{"formula": "Y2Ni4Ge3Si", "sg": "P-4m2", "xc": "DFT-LDA", "mean density of states in a window of roughly ±0.4 eV centred on EF [states/eV per atom]": 0.553}
{"formula": "KNa2Au3P2", "sg": "R-3m", "xc": "DFT (PBEsol)", "elastic constant C44 [GPa]": 16.55, "Poisson's ratio νH in the Hill approximation": 0.326, "isotropic aggregate VP [km/s]": 2.848, "transverse sound velocity vt of the polycrystalline aggregate [km/s]": 1.448, "Debye temperature from elastic constants [K]": 170.6}
{"formula": "Sc5SeS5(010) surface", "sg": "P-1", "case": "16.4 Å thin film", "xc": "DFT (PBEsol)", "theoretical bandgap [eV]": 0.00}
{"formula": "Zr4TiZn5(110) surface", "sg": "P4/mmm", "case": "9.2 Å thin film", "xc": "vdW-DF-cx", "electron work function [eV]": 3.47}
{"formula": "Cd2BiSbAs2O10", "sg": "P1", "xc": "r2SCAN meta-GGA", "average volume per atom [A^3/atom]": 14.4}
{"formula": "ZnSi2O5", "sg": "Cmcm", "xc": "r2SCAN meta-GGA", "unit cell dimension a [angstrom]": 3.139, "cell length b [angstrom]": 10.01, "c-axis length [angstrom]": 9.752, "ρ [g/cm3]": 4.368, "mean nearest-neighbor separation [angstrom]": 1.727, "minimum nearest-neighbour distance [angstrom]": 1.663}
{"formula": "Pb2SnSSe2", "sg": "P-3m1", "case": "substitutional silver impurity at the tin site, 1 out of 4", "xc": "r2SCAN meta-GGA", "unit cell dimension a [angstrom]": 4.227, "c-axis length [angstrom]": 10.48, "average bond length at the dopant site (6 nearest neighbors) [angstrom]": 2.929, "change in average atomic volume [%]": -2.924}
{"formula": "Cd3In", "sg": "P4/mmm", "case": "biaxially strained by +0.8% in the (001) plane", "xc": "DFT (PBEsol)", "mean density of states in a window of roughly ±0.4 eV centred on EF [states/eV per atom]": 0.350}
{"formula": "Sc5Ag4In", "sg": "P4/mmm", "case": "neutral missing silver atom (site 2 of 2), 40-atom cell, chemical potentials of the pure elements", "xc": "r2SCAN+D3(BJ)", "remark": "doubtful: it includes the strain energy of another functional's geometry", "formation energy E_f [eV]": 1.63}
{"formula": "Ba2SrAu6(10-10) surface", "sg": "P6/mmm", "case": "21.4 Å thin film", "xc": "HISS", "theoretical bandgap [eV]": 0.00}
{"formula": "Mg2Pd3Sb", "sg": "C2/m", "xc": "r2SCAN meta-GGA", "average volume per atom [A^3/atom]": 16.6}
{"formula": "In3Ga5Se6S2", "sg": "Pm", "xc": "HISS", "theoretical maximum bandgap in the neighbourhood of the Fermi energy [eV]": 1.939, "theoretical highest occupied to lowest unoccupied eigenvalue gap [eV]": 1.939}
{"formula": "In4PAs3", "sg": "Pmn21", "case": "neutral missing arsenic atom (site 2 of 3), 32-atom cell, chemical potentials of the pure elements", "xc": "DFT-LDA", "remark": "doubtful: it includes the strain energy of another functional's geometry", "formation energy E_f [eV]": 2.44}
{"formula": "Al5Si(10-10) surface", "sg": "P-62m", "case": "12.7 Å thin film", "xc": "r2SCAN meta-GGA", "remark": "doubtful", "mean density of states in a window of roughly ±0.2 eV centred on EF [states/eV per atom]": 0.398}
{"formula": "AlB2", "sg": "P6/mmm", "case": "substitutional arsenic impurity at the aluminum site, 1 out of 18", "xc": "r2SCAN meta-GGA", "remark": "doubtful", "substitution energy E_sub [eV]": 3.64}
{"formula": "Hf3Si", "sg": "I-4", "case": "(100) surface, 10.8 Å film", "xc": "r2SCAN meta-GGA", "mean nearest-neighbor separation [angstrom]": 2.711, "geometric slab thickness excluding atomic radii [angstrom]": 10.04, "minimum nearest-neighbour distance [angstrom]": 2.590}
{"formula": "RuP3", "sg": "P-1", "xc": "SOGGA", "remark": "doubtful: it includes the strain energy of another functional's geometry", "formation energy from the elements [eV atom⁻¹]": -0.60}
{"formula": "Bi2Sb2S3Te3", "sg": "Pm", "xc": "rVV10", "remark": "without LO-TO splitting", "highest optical phonon frequency at Γ [cm-1]": 240}
{"formula": "Ga5Al3N7P", "sg": "P3m1", "xc": "SCAN", "theoretical highest occupied to lowest unoccupied eigenvalue gap [eV]": 0.000}
{"formula": "TiMo2Si2C5", "sg": "R3m", "case": "substitutional indium impurity at the titanium site, 1 out of 4", "xc": "vdW-DF-cx", "mean density of states in a window of roughly ±0.4 eV centred on EF [states/eV per atom]": 0.372}
{"formula": "CaV2O5", "sg": "Pmmn", "case": "Se substituting for V, 1 in 8", "xc": "HSE06 hybrid DFT", "theoretical highest occupied to lowest unoccupied eigenvalue gap [eV]": 2.666, "net μ_spin per cell [Bohr magnetons]": 1, "maximum local spin moment [Bohr magnetons]": 0.797}
{"formula": "YAu2(001) surface", "sg": "I4/mmm", "case": "17.9 Å thin film", "xc": "r2SCAN+SOC", "mean density of states in a window of roughly ±0.2 eV centred on EF [states/eV per atom]": 0.478}
{"formula": "HgZnS2", "case": "(100)-oriented film, approximately 10 Å thick, indexed in the ordered unit cell, with Te on the outermost S sites", "xc": "PBEsol+D3", "EA [eV]": 3.92}
{"formula": "Ba2C2Br", "sg": "C2/c", "xc": "vdW-DF-cx", "theoretical bandgap [eV]": 0.00}
{"formula": "RhSn4(110) surface", "sg": "I41/acd", "case": "6.6 Å thin film", "xc": "r2SCAN meta-GGA", "surface energy per unit area [J/m2]": 0.71}
{"formula": "Sr2GdO4", "sg": "Pbam", "xc": "HSE06 hybrid DFT", "remark": "doubtful", "theoretical bandgap [eV]": 0.44}
{"formula": "Re6Fe6AlGa3", "sg": "Fmm2", "xc": "r2SCAN meta-GGA", "average volume per atom [A^3/atom]": 13.5}
{"formula": "rutile CrO2(100) surface", "sg": "P42/mnm", "case": "4.4 Å thin film", "xc": "DFT (PBEsol)", "surface energy per unit area [J/m2]": 1.10}
{"formula": "Ba2RuO2Se2(010) surface", "sg": "C2/m", "case": "6.0 Å thin film", "xc": "HSE06 hybrid DFT", "magnetic moment per atom [μB per atom]": 0.24}
{"formula": "Mg3NiAu2", "sg": "P4/mmm", "xc": "r2SCAN meta-GGA", "average volume per atom [A^3/atom]": 16.2}
{"formula": "La2Pd2PAsO2", "sg": "P4mm", "case": "Si substituting for As, 1 in 4", "xc": "DFT (PBEsol)", "mean density of states in a window of roughly ±0.4 eV centred on EF [states/eV per atom]": 0.381}
{"formula": "Ga2Al3As3Sb2", "sg": "I-4m2", "case": "(100) surface, 4.2 Å film", "xc": "GAM", "remark": "doubtful: it includes the strain energy of another functional's geometry", "surface energy per unit area [J/m2]": 0.36}